First-principles data

| Formula | Space group | System | Functional | Remark | Result |
|---|---|---|---|---|---|
| tetragonal RuPt2NiAl4 | I4/mmm, #139 | Ru_{Ni} (q = 0), 32-site supercell, all Δμ = 0 relative to the elemental phases | SOGGA | doubtful: it includes the strain energy of another functional's geometry | formation energy -0.47 eV |
| (11-20) rhombohedral Na2TiTeO6 surface | R-3, #148 | 5.4 Å slab | HISS | - | calculated smallest direct gap 5.110 eV |
| (1 0 0) tetragonal BaNiRuGe2 surface | I-4m2, #119 | 8.1 Å slab | HSE03 | - | work function 3.43 eV |
| monoclinic Mg2ZnHgTe4 | Pm, #6 | - | PBEsol | - | bulk modulus 41 GPa |